First-principles data

A surface Hf atom (bonded to 6 O, and to O of the adsorbate; 1.8 Å below the adsorbate-free surface's top heavy atom) beside the adsorbed product of the step O-H* + O-Ti(OiPr)3* → (O)2Ti(OiPr)2* + iPrOH (earlier: Ti(OiPr)4 binds at O-H and loses OiPr as iPrOH) on hydroxylated monoclinic HfO2(-111), with 2.3 terminal OH and 2.3 bridging OH per nm² (coverage 0.76 per nm²) was studied in r²SCAN on r²SCAN+rVV10 geometries (remark: the product may have lower forms), where its Bader charge on Hf in the ground state equals 2.67 e and its q_Bader(Hf) with the core hole (hole charge included) equals 2.80 e.